DFT results

| Formula | System | Theory | Remark | Result |
|---|---|---|---|---|
| a-InGaZnO4 model prepared by cooling at 270 K/ps | O atom (bonded to 3 In and 1 Zn at 1.96 to 2.34 Å), quenched sample no. 1, free of defects | r²SCAN | such values missed their lab check; a learned potential made the glass | quadrupole coupling C_Q of ¹⁷O -3.48 MHz; field-gradient asymmetry η 0.49 |
| a-In-Zn-O (cation ratio In:Zn = 1:5) | O atom (bonded to 1 In and 3 Zn; 2.01 Å from the defect) at an O vacancy holding two H (charge +2; as one H on metal and a hydroxyl; the missing O was bonded to 1 In and 3 Zn; nearest metals Zn at 1.9 Å, Zn at 2.2 Å, In at 2.3 Å, Zn at 2.8 Å and Zn at 3.1 Å) | LAK on r2SCAN geometries | such values missed their lab check; a learned potential made the glass | quadrupole coupling C_Q of ¹⁷O -2.31 MHz |
| amorphous In-Ga-Zn-O (In:Ga:Zn = 1:3:6) | O atom (bonded to 2 In and 2 Zn; 2.65 Å from the defect) at interstitial H (charge -1; as H on metal; nearest metals Zn at 1.6 Å, Zn at 1.6 Å, In at 2.7 Å, Zn at 3.1 Å and Zn at 3.2 Å) | LAK on r2SCAN geometries | such values missed their lab check; a learned potential made the glass; usually not the lowest form at this charge; includes a lasting rearrangement of the glass | quadrupole coupling C_Q of ¹⁷O -2.47 MHz |
| amorphous In-Ga-Zn oxide (In:Ga:Zn = 5:1:6) | O atom (bonded to 1 In, 1 Ga and 1 Zn at 1.82 to 2.12 Å), defect-free, quenched sample 4 | LAK on r2SCAN geometries | such values missed their lab check; a learned potential made the glass | quadrupole coupling C_Q of ¹⁷O 4.47 MHz |
| a-Ga-Zn-O (cation ratio Ga:Zn = 1:2) | O atom (bonded to 4 Zn; 2.13 Å from the defect) at an O vacancy holding one H (charge -1; as H on metal; the missing O was bonded to 4 Zn; nearest metals Zn at 1.6 Å, Zn at 1.8 Å, Zn at 1.9 Å, Zn at 2.1 Å and Zn at 2.9 Å) | LAK on r2SCAN geometries | such values missed their lab check; a learned potential made the glass; it may ionize in a larger cell; metals trap two of the electrons, and in HSE06 such forms are almost never as stable as charge +1 | quadrupole coupling C_Q of ¹⁷O 0.36 MHz |
| a-In-Zn-O (cation ratio In:Zn = 1:1) | O atom (bonded to 2 In and 2 Zn at 2.04 to 2.25 Å), quenched sample no. 2, free of defects | HSE06 on r2SCAN geometries | such values missed their lab check; a learned potential made the glass | quadrupole coupling C_Q of ¹⁷O -3.01 MHz |
| a-In-Ga-O (cation ratio In:Ga = 1:5) | O atom (bonded to 1 In and 2 Ga at 1.83 to 2.23 Å), quenched sample no. 2, free of defects | r²SCAN | such values missed their lab check; a learned potential made the glass | quadrupole coupling C_Q of ¹⁷O 4.70 MHz; field-gradient asymmetry η 0.30 |
| amorphous-phase Ga2O3 | O atom (of a hydroxyl; neighbours Ga at 1.92 Å (which has 4 O), Ga at 2.06 Å (5 O); H at 0.981 Å; 0.98 Å from the defect) at interstitial H (charge -1; as a hydroxyl; nearest metals Ga at 2.4 Å, Ga at 2.5 Å, Ga at 2.5 Å, Ga at 2.6 Å and Ga at 2.9 Å) | r²SCAN | such values missed their lab check; a learned potential made the glass; metals trap two of the electrons, and in HSE06 such forms are almost never as stable as charge +1 | quadrupole coupling C_Q of ¹⁷O 6.29 MHz; field-gradient asymmetry η 0.75 |
| amorphous In-Ga-Zn oxide (In:Ga:Zn = 4:2:3) | O atom (bonded to 1 In, 1 Ga and 1 Zn; 2.22 Å from the defect) at interstitial H (charge +1; as a hydroxyl; nearest metals In at 2.6 Å, In at 2.7 Å, Zn at 2.9 Å, In at 3.2 Å and In at 3.3 Å) | LAK on r2SCAN geometries | such values missed their lab check; a learned potential made the glass; the sign means little, as η is near 1 | quadrupole coupling C_Q of ¹⁷O -3.50 MHz |
| amorphous In-Ga-Zn-O (In:Ga:Zn = 2:1:1) | O atom (bonded to 1 Ga and 2 Zn at 1.83 to 1.96 Å), quenched sample no. 7, free of defects | HSE06 on r2SCAN geometries | such values missed their lab check; a learned potential made the glass | quadrupole coupling C_Q of ¹⁷O 5.50 MHz |
| amorphous In-Ga-Zn-O (In:Ga:Zn = 2:2:1) | O atom (bonded to 2 Ga and 1 Zn; 3.12 Å from the defect) at interstitial H (charge +1; as a hydroxyl; nearest metals Ga at 2.3 Å, Ga at 2.5 Å, Ga at 2.6 Å, In at 2.7 Å and In at 3.5 Å) | r²SCAN | such values missed their lab check; a learned potential made the glass; includes a lasting rearrangement of the glass; the sign means little, as η is near 1 | quadrupole coupling C_Q of ¹⁷O 4.35 MHz; field-gradient asymmetry η 0.93 |
| amorphous In-Ga-Zn-O (In:Ga:Zn = 5:1:3) | O atom (bonded to 4 In; to 3 In without the defect; 3.57 Å from the defect) at an O vacancy holding two H (charge +2; as one H on metal and a hydroxyl; the missing O was bonded to 3 In and 1 Ga; nearest metals Ga at 1.8 Å, In at 2.3 Å, In at 2.3 Å, In at 2.3 Å and In at 3.5 Å) | HSE06 on r2SCAN geometries | such values missed their lab check; a learned potential made the glass | quadrupole coupling C_Q of ¹⁷O 4.21 MHz |
| amorphous In-Ga-Zn oxide (In:Ga:Zn = 1:2:1) | O atom (bonded to 1 In and 2 Ga; 3.25 Å from the defect) (the lower in coupling of 2 such) at an O vacancy (charge +2; the missing O was bonded to 2 In and 1 Ga; nearest metals Ga at 2.0 Å, In at 2.0 Å, In at 2.9 Å, In at 3.4 Å and Ga at 3.5 Å) | LAK on r2SCAN geometries | such values missed their lab check; a learned potential made the glass; includes a lasting rearrangement of the glass | quadrupole coupling C_Q of ¹⁷O 5.41 MHz |
| amorphous In-Ga-Zn-O (In:Ga:Zn = 4:1:1) | O atom (bonded to 1 In and 2 Ga; 3.39 Å from the defect) at an O vacancy (charge 0; the missing O was bonded to 3 In and 1 Zn; nearest metals In at 1.9 Å, In at 2.0 Å, In at 2.4 Å, Zn at 2.7 Å and Ga at 3.6 Å) | r²SCAN | such values missed their lab check; a learned potential made the glass; it may ionize in a larger cell | quadrupole coupling C_Q of ¹⁷O 4.53 MHz; field-gradient asymmetry η 0.64 |
| amorphous-phase In2O3 | O atom (bonded to 4 In; 3.39 Å from the defect) at interstitial H (charge +1; as a hydroxyl; nearest metals In at 2.7 Å, In at 2.8 Å, In at 3.1 Å, In at 3.2 Å and In at 3.2 Å) | HSE06 on r2SCAN geometries | such values missed their lab check; a learned potential made the glass; includes a lasting rearrangement of the glass | quadrupole coupling C_Q of ¹⁷O 2.98 MHz |
| amorphous In-Ga-Zn oxide (In:Ga:Zn = 2:3:1) | O atom (bonded to 1 In and 2 Ga; 3.28 Å from the defect) at an O vacancy (charge +2; the missing O was bonded to 2 Ga and 1 Zn; nearest metals Zn at 1.6 Å, Ga at 2.4 Å, Ga at 2.7 Å, Zn at 3.5 Å and Ga at 3.5 Å) | r²SCAN | such values missed their lab check; a learned potential made the glass | quadrupole coupling C_Q of ¹⁷O 4.48 MHz; field-gradient asymmetry η 0.87 |
| a-In-Ga-O (cation ratio In:Ga = 1:1) | O atom (bonded to 3 In and 1 Ga at 1.87 to 2.30 Å), quenched sample no. 1, free of defects | r2SCAN with semicore states | such values missed their lab check; a learned potential made the glass | quadrupole coupling C_Q of ¹⁷O -1.80 MHz |
| amorphous In-Ga-Zn-O (In:Ga:Zn = 1:1:4) | O atom (bonded to 3 Ga; 3.19 Å from the defect) at an O vacancy (charge 0; the missing O was bonded to 1 In, 1 Ga and 1 Zn; nearest metals Ga at 1.4 Å, Zn at 1.5 Å, In at 2.8 Å, Ga at 3.3 Å and Zn at 3.5 Å) | LAK on r2SCAN geometries | such values missed their lab check; a learned potential made the glass | quadrupole coupling C_Q of ¹⁷O 4.68 MHz |
| amorphous In-Ga-Zn-O (In:Ga:Zn = 3:1:1) | O atom (bonded to 2 In and 2 Zn; 3.05 Å from the defect) at interstitial H (charge -1; as H on metal; nearest metals Zn at 1.7 Å, In at 1.9 Å, Zn at 2.3 Å, In at 2.7 Å and In at 3.3 Å) | LAK on r2SCAN geometries | such values missed their lab check; a learned potential made the glass; usually not the lowest form at this charge; includes a lasting rearrangement of the glass | quadrupole coupling C_Q of ¹⁷O 3.02 MHz |
| amorphous In-Ga-Zn oxide (In:Ga:Zn = 2:1:3) | O atom (bonded to 1 In and 3 Zn; 3.36 Å from the defect) at an O vacancy (charge +2; the missing O was bonded to 1 In and 2 Zn; nearest metals Zn at 2.2 Å, Zn at 2.3 Å, In at 2.4 Å, Zn at 3.1 Å and In at 3.1 Å) | LAK on r2SCAN geometries | such values missed their lab check; a learned potential made the glass | quadrupole coupling C_Q of ¹⁷O -1.81 MHz |
| amorphous In-Ga-Zn-O (In:Ga:Zn = 1:1:2) | O atom (bonded to 1 In and 3 Zn; 2.89 Å from the defect) at interstitial H (charge +1; as a hydroxyl; nearest metals Zn at 2.3 Å, Zn at 2.6 Å, Zn at 2.6 Å, In at 2.7 Å and In at 2.8 Å) | r²SCAN | such values missed their lab check; a learned potential made the glass; the sign means little, as η is near 1 | quadrupole coupling C_Q of ¹⁷O -2.44 MHz; field-gradient asymmetry η 0.92 |
| a-In-Ga-O (cation ratio In:Ga = 3:1) | O atom (bonded to 4 In at 2.12 to 2.34 Å), quenched sample no. 1, free of defects | r²SCAN | such values missed their lab check; a learned potential made the glass | quadrupole coupling C_Q of ¹⁷O 2.06 MHz; field-gradient asymmetry η 0.52 |
| amorphous In-Ga-Zn-O (In:Ga:Zn = 1:4:1) | O atom (bonded to 1 In and 2 Ga; to 1 In and 3 Ga without the defect; 3.14 Å from the defect) at interstitial H (charge -1; as a hydroxyl; nearest metals Ga at 2.4 Å, Ga at 2.5 Å, Ga at 2.9 Å, In at 3.1 Å and Ga at 3.3 Å) | HSE06 on r2SCAN geometries | such values missed their lab check; a learned potential made the glass; metals trap two of the electrons, and in HSE06 such forms are almost never as stable as charge +1; the sign means little, as η is near 1 | quadrupole coupling C_Q of ¹⁷O 4.12 MHz |
| a-Ga-Zn-O (cation ratio Ga:Zn = 1:5) | O atom (bonded to 3 Zn; 2.10 Å from the defect) at interstitial H (charge -1; as a hydroxyl; nearest metals Zn at 2.5 Å, Zn at 2.6 Å, Zn at 2.7 Å, Zn at 3.0 Å and Zn at 3.0 Å) | r²SCAN | such values missed their lab check; a learned potential made the glass; it may ionize in a larger cell; metals trap two of the electrons, and in HSE06 such forms are almost never as stable as charge +1 | quadrupole coupling C_Q of ¹⁷O 1.92 MHz; field-gradient asymmetry η 0.68 |
| amorphous In-Ga-Zn-O (In:Ga:Zn = 3:2:1) | O atom (bonded to 1 In, 1 Ga and 1 Zn; 3.66 Å from the defect) at interstitial H (charge +1; as a hydroxyl; nearest metals Ga at 2.4 Å, In at 2.6 Å, In at 2.9 Å, In at 2.9 Å and In at 3.1 Å) | r²SCAN | such values missed their lab check; a learned potential made the glass; includes a lasting rearrangement of the glass | quadrupole coupling C_Q of ¹⁷O 5.38 MHz; field-gradient asymmetry η 0.57 |
| a-Ga-Zn-O (cation ratio Ga:Zn = 2:1) | O atom (bonded to 3 Ga; 2.75 Å from the defect) at interstitial H (charge -1; as a hydroxyl; nearest metals Ga at 2.4 Å, Zn at 2.4 Å, Ga at 2.7 Å, Ga at 2.9 Å and Ga at 2.9 Å) | LAK on r2SCAN geometries | such values missed their lab check; a learned potential made the glass; metals trap two of the electrons, and in HSE06 such forms are almost never as stable as charge +1; includes a lasting rearrangement of the glass | quadrupole coupling C_Q of ¹⁷O 4.51 MHz |
| a-In-Zn-O (cation ratio In:Zn = 1:3) | O atom (bonded to 3 In and 1 Zn; 2.41 Å from the defect) at an O vacancy holding two H (charge +2; as one H on metal and a hydroxyl; the missing O was bonded to 1 In and 3 Zn; nearest metals Zn at 2.0 Å, Zn at 2.3 Å, Zn at 2.4 Å, In at 2.4 Å and Zn at 3.2 Å) | r²SCAN | such values missed their lab check; a learned potential made the glass | quadrupole coupling C_Q of ¹⁷O 1.90 MHz; field-gradient asymmetry η 0.37 |
| amorphous In-Ga-Zn oxide (In:Ga:Zn = 3:1:2) | O atom (bonded to 1 In and 3 Zn; 3.34 Å from the defect) at interstitial H (charge +1; as a hydroxyl; nearest metals In at 2.6 Å, In at 2.7 Å, In at 2.8 Å, Ga at 2.8 Å and In at 2.9 Å) | LAK on r2SCAN geometries | such values missed their lab check; a learned potential made the glass; the sign means little, as η is near 1 | quadrupole coupling C_Q of ¹⁷O -1.82 MHz |